DD-PBE0 on HSE06 geometries run on baddeleyite-type HfO2, Ba-H pair (Ba_{Hf}–H_{i}), charge 0, spin 1/2, about C1 symmetry (remark: this charge is never the stable one) finished: N↑ − N↓ summed over all Ba atoms = 0.02 electrons, N↑ − N↓ summed over all H atoms = 0.00 electrons, N↑ − N↓ summed over all Hf atoms = -0.03 electrons, N↑ − N↓ summed over all O atoms = 1.00 electrons